Simulation summary

Crystal & Space group & Case & Method & Remark & Result \\
\hline
monoclinic ZrO2 & P21/c & Zn on Zr's site, charge -2, no free-carrier scattering, averaged over directions & HSE06 (partly with r2SCAN force constants) + T-matrix and Boltzmann transport & the same calculation in r2SCAN missed its lab check on dopants that give free carriers; the defect's scattering is probably a little low; the host's anharmonic force constants fit less well than usual & kL (300 K, defect conc. 1e17 cm⁻³) 11.1 W/(m·K); lattice thermal conductivity κL (300 K, 1e18 defects/cm³) 11.1 W/(m·K); phonon thermal conductivity at 300 K and a defect density of 1 × 10¹⁹ cm⁻³ 10.7 W/(m·K); lattice thermal conductivity κL (300 K, 1e20 defects/cm³) 8.77 W/(m·K); κph (T = 300 K, n_def = 1 × 10²¹ cm⁻³) 4.79 W/(m·K) \\
methyl-terminated amorphous SiO2 with residual OH (2.8 Si-CH3 and 1.4 OH per nm²), a model of SiOCH & - & reaction O-H* + Ru(cymene)(chd) → O-Ru(chd)(cymene·H)* (Ru(cymene)(chd) = (1,3-cyclohexadiene)(p-cymene)ruthenium) at a full inhibitor layer of (dimethylamino)trimethylsilane (bound by SiMe3(NMe2) + H* → SiC3H9* + C2H7N; 0.7 per nm²), surface cell area 1.45 nm² & optB88-vdW//r2SCAN+rVV10 & not checked against measurements; an unconfirmed saddle; one patch of a glass that a learned potential made; the slab may have a lower form & apparent barrier (transition state vs. separated reactants) 0.97 eV; reaction barrier from the adsorbed state 2.09 eV; increase in TS energy caused by the inhibitor, relative to the uninhibited surface, each at its best site 0.61 eV \\
molybdenite (molybdenum disulfide) & P6_3/mmc & Mo-site W, 2H polytype, at the measured lattice, charge 0, atom: Mo with 6 S at 2.40 to 2.41 Å, 3.2 Å from the defect & DFT-r2SCAN & - & ground-state q_Bader(Mo) 1.24 e; shift in the QTAIM atomic charge of Mo from its value in the defect-free crystal 0.00 e \\
amorphous InGaZnO4 & - & O atom (bonded to 1 In, 2 Ga and 1 Zn at 1.83 to 2.26 Å), defect-free, quenched sample 7 & LAK on r2SCAN geometries & such values missed their lab check; a learned potential made the glass & nuclear quadrupole coupling constant C_Q of ¹⁷O -2.32 MHz \\